DFT results

r2SCAN meta-GGA predicts that Au [Fm-3m] has a bulk resistivity at room temperature of 2.9 μΩ-cm. Experiment gives it a resistivity of 2.2 μΩ cm (fcc, 293 K).
r2SCAN meta-GGA predicts that delta-TiN has a bulk resistivity at room temperature of 16.9 μΩ-cm. When it is measured, the resistivity is 21.7 μΩ cm (face-centred cubic).